Simulation summary

m-O2Zr, Cl–Ta defect pair (Cl_O–Ta_Zr), -2 charge state, on the oxygen site with 3 zirconium neighbors between 2.05 and 2.16 Å / r²SCAN / q_Bader(Zr) for one atom 4.1 Å from the defect center 2.48 e / average partial charge from Bader analysis of 2 oxygen atoms 4.5 Å away from the defect center -1.33 e / q_Bader(O) for one atom 4.7 Å from the defect center -1.37 e
HfO4Zr (Pc), C–Ta defect pair (C_O–Ta_Hf), polar orthorhombic phase, alternating Hf/Zr (001) layers, charge state -1, O site coordinated by 2 Hf (2.12–2.24 Å) and 2 Zr (2.15–2.26 Å) / r²SCAN / q_Bader(Zr) for one atom 2.9 Å from the defect center 2.56 e / q_Bader(O) for one atom 3.0 Å from the defect center -1.32 e / q_Bader(O) for one atom 3.2 Å from the defect center -1.31 e / q_Bader(O) for one atom 3.3 Å from the defect center -1.32 e / average partial charge from Bader analysis of 2 oxygen atoms 3.4 Å away from the defect center -1.33 e / q_Bader(O) for one atom 3.5 Å from the defect center -1.34 e
monoclinic HfO2, Zr–N defect pair (Zr_Hf–N_i), charge +3, atom: Zr with 6 O at 1.99 to 2.31 Å and 1 N at 2.36 Å, part of the defect / r²SCAN / ground-state Bader charge of Zr 2.58 e
an extra Zr atom in amorphous Si3N4, charge 0, mean over cells / r²SCAN (remark: a learned potential made the glass; an electronic state is unsure) / Bader charge of zirconium (Zr) at the saddle point of the diffusion hop 2.05 e / total spin magnetic moment at the top of the migration barrier 0.0 μB / minimum Zr–neighbour separation at the saddle point of the migration path 2.00 Å / strain energy of the amorphous host at the migration saddle point 11.32 eV
hexagonal La2O3, F–Zr defect pair (F_O–Zr_La), charge +2, on the O site with 6 La at 2.73 Å, atom: Zr with 5 O at 2.04 to 2.17 Å, part of the defect / r²SCAN / ground-state Bader charge of Zr 2.54 e